First-principles data

Within transition-state theory on r²SCAN+rVV10, the reaction MoOF5* + H2 → MoHF5(OH)* on amorphous Al2O3 with 7.2 OH per nm², carrying the product of MoF6 → MoF5* + F* (with one of the surface's O pulled off it and onto the Mo in the product's settled form, so that the unit has no bond to the surface) (surface cell area 1.11 nm², p = 10 Pa) (remark: not checked against measurements; one patch of a glass that a learned potential made; the precursor's own reaction is doubtful; the slab has a lower form; with estimated vibrations) is found to have a log10 of the pre-exponential factor for the reaction from the adsorbed state in s⁻¹ at 250 °C of 10.9 and a lg(k/s⁻¹) for the reaction starting from the adsorbed state, 250 °C of -10.4.